{"compound": "FrNb(PO4)2", "space_group": "C2/m, No. 12", "method": "r²SCAN", "m*h,b [m_0]": 2.1, "hole mass 8° off the ab-plane normal [m_0]": 9.4, "hole effective mass at 8° from the a axis [m_0]": 17}
{"compound": "Hg4As2O7", "space_group": "Pnma", "method": "r2SCAN shifted to the HSE06 gap", "zero-frequency electronic refractive index": 2.14, "ion-clamped dielectric constant": 4.57, "n at 589 nm": 2.26, "Δn (long-wavelength limit)": 0.114, "Δn(589 nm)": 0.160, "direct absorption onset at α = 1 μm⁻¹ [eV]": 2.56}